Calculated properties

At the DFT (r2SCAN) level, a Ca3Si2Se6(010) slab [C2/m] shows a surface formation energy of 0.34 J/m².
According to DFT (r2SCAN), YZn2 [Imma] has a bulk modulus K of 73 GPa.